trigonal Al4 In2 P5 Sb1 in P3m1, no. 156, neutral P-on-In antisite defect (P_In) (next to 4 P), relative to the pure elements, supercell of 36 atoms / MACE-MPA-0 (machine-learned potential) / ΔEf 1.53 eV
monoclinic Ga4 S2 Se1 Te1 in Pm, no. 6, 2D form, 2L / HSE06+D3 (remark: doubtful) / VBM depth below vacuum 5.59 eV
stannite copper zinc germanium selenide, Co dopant on a Cu site (Co_Cu), 1-in-8 replacement / vdW-DF2 (remark: doubtful: the moment doesn't fit the electron count, so bands are partly filled on this k-mesh) / total magnetic moment per cell 2.37 Bohr magnetons / max. atomic spin moment ms 1.871 Bohr magnetons
tetragonal ordered Ge0.2Si0.8 in I4_1/amd, no. 141, (001) facet, H-terminated 6.8 Å slab / r²SCAN / electron affinity 3.53 eV
orthorhombic Hg1 Mg1 S3 Zn1 in Imm2, no. 44, (010) facet, film thickness 4.0 Å / LDA / VBM depth below vacuum 6.14 eV
monoclinic Ba2 Cd2 Sb3 in C2/m, no. 12, neutral Ba-site vacancy (V_Ba) (10-fold site), relative to the pure elements, supercell of 28 atoms / rev-vdW-DF2 (remark: doubtful: it includes the strain energy of another functional's geometry) / ΔEf 3.92 eV
BaRh2Zn in R-3m, (10-10) surface, 7.7 Å film / r²SCAN+SOC (remark: doubtful: it includes the strain energy of another functional's geometry) / surface formation energy 1.28 J/m²
hexagonal Bi2 Pd1 Y6 in P-62m, no. 189, (10-10) facet, film thickness 14.5 Å / GGA-PBEsol / E_vac − EF 3.21 eV
La6SnBi in P4/mmm, Mg substituting for Sn, 1 in 4 / r²SCAN / lattice constant a 5.066 Å / lattice parameter c 10.14 Å / mean dopant–neighbour distance over the 12 closest atoms 3.643 Å / lattice volume change on a per-atom basis 0.721 %
orthorhombic Ag2 Ir1 Zn8 in Immm, no. 71, (001) facet, film thickness 5.7 Å / HSE / calculated bandgap 0.00 eV
tetragonal In2 Mg1 Sc3 in P4/mmm, no. 123, (110) facet, film thickness 5.0 Å / HSE / average DOS within approximately ±0.2 eV of the Fermi level 0.765 states/eV per atom
Ba2Cu4GeSb3 in P-4m2 / HSE12 / average DOS within approximately ±0.4 eV of the Fermi level 0.263 states/eV per atom
monoclinic F2 H2 Sn1 in P2_1, no. 4, 2D form, 2L / r²SCAN-L / electron affinity 1.85 eV
AgAl5 in P4/mmm / LDA / average DOS within approximately ±0.4 eV of the Fermi level 0.364 states/eV per atom
MgCdS2 in Pna21, (010) surface, 8.1 Å film / GGA-PBEsol / electron affinity 3.83 eV
iron arsenide (FeAs), film with its surfaces parallel to the (001) planes, about 9 Å thick, with bismuth in place of the outermost arsenic / HSE / average DOS within approximately ±0.2 eV of the Fermi level 0.178 states/eV per atom / spin polarization near the Fermi level 49.36 % / max. atomic spin moment ms 2.935 Bohr magnetons
tetragonal Ag1 Nb1 Zr2 in P4/mmm, no. 123, (110) facet, film thickness 7.2 Å / GGA-PBEsol / average DOS within approximately ±0.2 eV of the Fermi level 1.415 states/eV per atom
tetragonal ordered AlP0.5As0.5 in I-42d, no. 122, (110) facet, film thickness 3.9 Å / HLE16 / electron affinity 4.30 eV
Nb2CSe2 in P-3m1, N substituting for C, 25% N / HSE06+D3(BJ) / average DOS within approximately ±0.4 eV of the Fermi level 0.182 states/eV per atom
skutterudite TbRu4P12, neutral P-site vacancy (V_P), relative to the pure elements, supercell of 34 atoms / GGA-PBEsol / ΔEf 3.50 eV
trigonal Co1 Mo1 Ni1 in P3m1, no. 156 / GGA-PBEsol / average DOS within approximately ±0.2 eV of the Fermi level 1.163 states/eV per atom / average vF 2.990 10⁵ m/s / spin polarization near the Fermi level -5.19 % / max. atomic spin moment ms 0.830 Bohr magnetons
SnMoPtSe6 in Cm / vdW-DF2 / average DOS within approximately ±0.4 eV of the Fermi level 0.484 states/eV per atom
Ta6WMo5 in Immm / r²SCAN / E_form -0.18 eV per atom
trigonal Co8 Nb2 Ta1 W1 in P3m1, no. 156, neutral Co-site vacancy (V_Co) (site 2 of 4), 36-atom host supercell / r²SCAN+rVV10 / average DOS within approximately ±0.4 eV of the Fermi level 1.155 states/eV per atom / spin polarization near the Fermi level -19.31 % / total magnetic moment per cell 34.7 Bohr magnetons / max. atomic spin moment ms 1.690 Bohr magnetons